DFT results

[HSE06@PBE] rhombohedral MgZnSe2(11-20) [No. 160], 4.0 Å thick: calculated band gap = 3.75 eV